Simulation summary

When the (010) surface of Au3In5Sb [Imm2] (20.9 Å film) is calculated with PET-MAD-S 1.6 (machine-learned potential), the surface energy per unit area is 0.60 J m-2.
We ran PBEsol on Cs4Pb4I3Cl9 [Pm] and found that its atomic volume is 35.7 Å³/atom.